Computed values

formula, symmetry, functional, calculated direct gap Eg^dir [eV]
orthorhombic ordered Mg0.4Cd0.2Zn0.4Se, Imm2, r2SCAN, 1.97